Calculated properties

At the r2SCAN+D3(BJ) level, Ga4SeS5 [Cm, no. 8] shows a conduction-band effective mass of 0.28 m0.
At the HSE06 level, Mg2Zn2Se3Te [R3m] shows an atomic volume of 26 Å3/atom.
According to PBEsol, chalcopyrite BeSiN2 has a lowest zone-centre optic mode frequency (negative when imaginary) of 433.2 cm⁻¹.
At the rVV10 level, PtPdTe3S [P3m1, no. 156] shows a lowest zone-centre optic mode frequency (negative when imaginary) of 37.39 cm⁻¹.
At the PET-OMat-S (machine-learned potential) level, Mn2Bi [P4/nmm, no. 129] (remark: not the ground state) shows a lowest zone-centre optic mode frequency (negative when imaginary) of 57.50 cm⁻¹.
According to r2SCAN, Mg2ZnO3 [Cmc21, no. 36] has an atomic volume of 12 Å3/atom.
According to MACE-MPA-0 (machine-learned potential), In4S5Te [C2/m, no. 12] has a lowest zone-centre optic mode frequency (negative when imaginary) of -42.08 cm⁻¹.
According to PBEsol, LuAu4 [I4/mmm] (on the lattice of LaAu4) has a mean distance to the closest neighbouring atom of 2.775 Å and an average distance from the Lu site to its 8 nearest neighbors of 3.102 Å.